DFT results

amorphous InGaZnO4 quenched at 270 K/ps, O atom (bonded to 3 In and 1 Zn at 2.02 to 2.32 Å), sample 7, generated by quenching, no defect introduced
functional: LAK on r²SCAN geometries
remark: such values missed their lab check; a learned potential made the glass
NQCC C_Q for ¹⁷O: -3.32 MHz